## rhombohedral BaRh2Sn (R-3m), +1.5% [0001] uniaxial strain
r2SCAN results
theoretical electronic band gap: 0.00 eV

## trigonal SnS (P3m1)
B3LYP results
theoretical electronic band gap: 1.23 eV
observed: SnS (herzenbergite, Pnma): band gap = 1.1 eV (indirect)

## cubic Li6PO5I (F-43m)
DSH results
theoretical electronic band gap: 8.47 eV

## tetragonal NiCu4 (I4/m), +2.4% (001) biaxial strain, out-of-plane dimension fixed
HSE03 results
theoretical electronic band gap: 0.00 eV
observed: unstrained Cu0.8Ni0.2 (alloy): band gap = 0 eV (metallic, no gap)

## cubic Ta3Ru (Fm-3m)
r²SCAN+rVV10 results
theoretical electronic band gap: 0.00 eV

## tetragonal Cs2BiOF5 (I4mm)
evGW0@r²SCAN results
theoretical electronic band gap: 5.61 eV

## CsRbAu2F8 (Imm2)
HSE06 results
theoretical electronic band gap: 4.49 eV

## tetragonal YTiInAl (P4mm)
PBEsol+DMFT results
remark: not the ground state
theoretical electronic band gap: 0.00 eV

## tetragonal Au3In (I4/mmm)
r2SCAN results
theoretical electronic band gap: 0.00 eV

## monoclinic Zn2Ge2P3Sb (C2), under uniaxial strain of -3.6% in the [010] direction, other dimensions fixed
DD-r²SCANH results
theoretical electronic band gap: 1.34 eV

## BiGaO3 (Cm), at 9 GPa
HSE06 results
theoretical electronic band gap: 3.08 eV

## orthorhombic BaSrMgSb2 (Cmc21)
HSE06 results
theoretical electronic band gap: 1.12 eV